Cd3Zn3S5Te [P3m1], Al substituting for Zn (site 1 of 3), 1 in 9; PBE (remark: doubtful); substitutional energy: 0.40 eV
YSeH [P-6m2], Ca substitutional on Y (Ca_Y), ε_biaxial = +0.5%, strain plane (0001) in the ordered-cell basis, doping level 1/8; PBE (remark: doubtful); substitutional energy: 2.22 eV
In3P2Sb [P3m1], Sn substitutional on Sb (Sn_Sb), 1-in-4 replacement; r2SCAN+D3(BJ) (remark: doubtful: it includes the strain energy of another functional's geometry); substitutional energy: 0.67 eV
Ti2CdPb [Pmmm], Al substitutional on Cd (Al_Cd), 1-in-8 replacement; r2SCAN (remark: doubtful: it includes the strain energy of another functional's geometry); substitutional energy: -0.55 eV